Calculated properties

formula	symmetry	case	functional	remark	result
monoclinic HfO2	P21/c	As on Hf's site, net spin 1 μB at charge -4 and 0 μB at charge -5	HISS	it has rearranged away from the named sites; one charge is never the lowest (negative U); an unsure charge correction; such values missed their lab check	vertical PL energy, conduction band electron captured by the defect at q = -4 0.38 eV; vertical optical ionization energy, electron to the conduction band, initial charge state -5 2.23 eV
beta-silicon nitride	-	Si-site P (PSi), total magnetization (μB): 0 for q = +1, 1 for q = 0	DD-r2SCAN	one charge is never the lowest (negative U); such values missed their lab check	vertical PL energy, conduction band electron captured by the defect at q = +1 0.48 eV; vertical optical ionization energy, electron to the conduction band, initial charge state 0 3.77 eV; Eem for hole capture at q = 0 (vertical, if radiative) 3.18 eV; vertical photoionization energy for hole emission from charge state +1 6.47 eV
4H-silicon carbide	-	Rh in an interstitial position (Rhᵢ), total magnetization (μB): 1 for q = 0, 0 for q = -1	HSE	such energies were too low in their lab check	vertical PL energy, conduction band electron captured by the defect at q = 0 0.87 eV; vertical optical ionization energy, electron to the conduction band, initial charge state -1 2.22 eV; Eem for hole capture at q = -1 (vertical, if radiative) 0.92 eV; vertical photoionization energy for hole emission from charge state 0 2.27 eV
c-silicon	-	As in an interstitial position (Asᵢ), total magnetization (μB): 0 for q = +3, 1 for q = +2	DD-r2SCAN	the same atoms are lower as another defect; it has rearranged away from the named sites; one charge is never the lowest (negative U); such values missed their lab check	vertical PL energy, conduction band electron captured by the defect at q = +3 0.72 eV; vertical photoionization energy for hole emission from charge state +3 0.43 eV